First-principles data

[WO3(C2H4NO2)2]²⁻ dissolved in water, distorted octahedral, singlet, ligand bound by 2 amine N and 1 carboxyl O; ligand, in any protonation state: glycinate by B3LYP-D4/C-PCM with no outer waters => N-H bond length of the most positive H 1.021 Å, zero-point energy 392.9 kJ/mol, coordination number of W 6